First-principles data

r2SCAN+rVV10 predicts that a bilayer of WSSe (S-W-Se from the bottom) on WSSe (Se-W-S from the bottom) in AbA AbA stacking (at -2% biaxial strain, sites lettered from the bottom, anions in capitals) (remark: not checked against measurements) has an energy relative to AbA BcB stacking of 67.03 meV per unit cell and an interlayer spacing between the facing atomic planes of 3.705 Å.